Computed values

formula & space group & case & lab value & functional & remark & net spin moment [μB per atom] \\
\hline
Co2Cu2Al & I4/mmm, #139 & (101)-oriented surface, 8.2 Å thick & - & DFT (PBEsol) & - & 0.4 \\
IrFe3Ru5 & Imm2, #44 & - & - & DFT (PBEsol) & - & 0.6 \\
Zr2VTe6 & C2/m, #12 & nanosheet, 2 layers thick & - & DFT-LDA & - & 0.2 \\
TiMnO4 & P2/c, #13 & (001)-oriented surface, 7.3 Å thick & - & DFT (PBEsol) & not the ground state & 0.5 \\
YScCr2O8 & I-4m2, #119 & (100)-oriented surface, 10.4 Å thick & - & r2SCAN meta-GGA & - & 0.2 \\
ZrTiCu & - & (110) film, about 9 Å thick, with Ag for the outermost Cu & - & DFT (PBEsol) & - & 0.2 \\
Co3PtPd2 & - & (100)-oriented film, with a thickness of about 11 Å, orientation given in the ordered crystal's own axes & - & r2SCAN meta-GGA & - & 1.2 \\
AgFeO2 (silver ferrite) & - & (001)-oriented film, about 10 Å thick, orientation given in the ordered crystal's axes, with copper in place of the outermost silver & - & HSE06 hybrid DFT & - & 1.0 \\
KMnVF6 & P312, #149 & (11-20)-oriented surface, 10.9 Å thick & - & DFT (PBEsol) & - & 0.8 \\
half-Heusler MnPtSn & F-43m & - & saturation moment per atom 1.17 μB (ground state) & DFT-LDA & - & 1.2 \\
Ag2NiGaF8 & Cmmm & (010) surface, 11.1 Å film & - & r²SCAN+rVV10 & - & 0.1 \\
PdNi3 & R-3m, #166 & (10-10)-oriented surface, 4.4 Å thick & - & SOGGA & - & 0.6 \\
Al2VO5 & Cmcm, #63 & - & - & vdW-DF-cx & - & 0.1 \\
WFe2Al & P4/mmm, #123 & (110)-oriented surface, 4.0 Å thick & - & BLYP & - & 0.7 \\
Ta2VO6 & C2/m & - & - & AK13 & - & 0.3 \\
MnNi5Al2 & I4/mmm & - & - & DFT-LDA & - & 0.5 \\
MnFePt3Ni3 & Pmmm, #47 & - & - & DFT (PBEsol) & - & 1.2 \\
CsCrSe2 & R-3m, #166 & (11-20)-oriented surface, 9.6 Å thick & - & DFT-LDA & - & 0.8 \\
ScFeGe & I4/mmm, #139 & - & - & r2SCAN meta-GGA & - & 0.2 \\
FePdNi4 & C2/m, #12 & (110)-oriented surface, 6.4 Å thick & - & PBEsol+SOC & - & 1.0 \\
BaMoF6 & R-3m, #166 & (11-20)-oriented surface, 11.2 Å thick & - & BEEF-vdW & doubtful & 0.1 \\
NiCu3Al & Cm, #8 & - & - & r2SCAN meta-GGA & - & 0.1 \\
Mn3V2PtC2 & Cm, #8 & - & - & r2SCAN meta-GGA & doubtful & 0.7 \\
Fe5Rh & - & (100)-oriented film, ≈13 Å thick, Fe → Os substitution at the outermost Fe sites & - & r2SCAN meta-GGA & - & 1.9 \\